First-principles data

| crystal | symmetry | theory | volume per atom [Å3/atom] |
|---|---|---|---|
| GeSb2Se2Te2 | R3m | LDA | 27 |